bare Ir(111) surface, ordered monolayer of the alkyne C12H5F17 (R-C≡CH → RCC* + ½ H2, R = 1H,1H,2H,2H-perfluorodecyl), 2.62 molecules per nm², 1 per cell by rev-vdW-DF2 (remark: not checked against measurements) -> WF of the uncoated surface 5.79 eV
bare Al(111), ordered monolayer of the thiol C7H8S (R-SH → RS* + ½ H2, R = benzyl), 4.84 molecules per nm², 2 per cell by optB88-vdW on rev-vdW-DF2 geometries (remark: not checked against measurements; noisy by about 0.05 eV) -> WF of the uncoated surface 4.23 eV